First-principles data

Crystal	Symmetry	Case	Theory	Surface formation energy [J/m2]
Al2GeTe(110) slab	I-42d, tetragonal	10.5 Å slab	PBEsol	0.65